Simulation summary

BaEu2Si3O10 (space group No. 11) by r2SCAN => net magnetic moment 0.8 μB per atom
CsPmIn2Br6 (space group No. 146) by r2SCAN+rVV10 => volume 39 Å³ per atom
La5GeBi4 (space group No. 87) by r2SCAN+rVV10 => permittivity at 633 nm (ε1) 6.0, permittivity at 633 nm (ε2) 8.8
ScCo5Ga7 (space group No. 44) by r2SCAN => electrons per atom (filled shells, Ga 4p) 2.3, band centre from the Fermi level (filled shells, Ga 4p) -4.20 eV
WMo5 (space group No. 65) by r2SCAN => plasma frequency 7.76 eV, rms Fermi velocity 8.30 ×10⁵ m/s, resistivity times mean free path 7.22 ×10⁻¹⁶ Ω m², lowest plasma frequency 7.58 eV, highest plasma frequency 7.91 eV, resistivity times mean free path along best axis 6.88 ×10⁻¹⁶ Ω m²
CsBaNbO4 (space group P21/m) by r2SCAN+rVV10 => formation energy -2.8 eV per atom
KAgGeF6 (space group No. 149) by HSE06 => calculated band gap 5.0 eV
RbCmSe2 (space group No. 166) by HSE06 => calculated least direct gap 2.81 eV, calculated band gap with spin-orbit coupling 2.57 eV